double-layer Bi2TeSe2 by r2SCAN+rVV10 (remark: this method failed a lab check: work of separation) → energy per unit area required to separate the layers 0.297 J/m2
aluminum nitride (10-10) (P63mc)/SrCaGe(100) (Pnma) interface by r2SCAN+rVV10 → work per unit area to separate the interface into two free surfaces 1.68 J/m2, minimum interfacial distance 2.38 Å, interface dipole 1.20 eV